When AsPTe3 (space group #8) is calculated with DFT (LDA), the formation energy per atom is 0.06 eV/atom. When RuMoVTa (space group #99) (biaxial ε∥ = +1.5%, (100) plane) is calculated with r2SCAN+SOC, the volume per atom is 15.4 Å^3/atom. When ZnCd3S2Se2 (space group #160) is calculated with DFT (LDA), the calculated energy band gap is 0.65 eV. We ran DFT-PBEsol on AuLuO2 (space group #194) and found that its hole effective mass mh* harmonically averaged over directions is 0.643 m₀, its G_Hill is 31.37 GPa, its E_Hill is 87.25 GPa, its elastic stiffness c11 is 184.8 GPa and its elastic stiffness c12 is 68.30 GPa.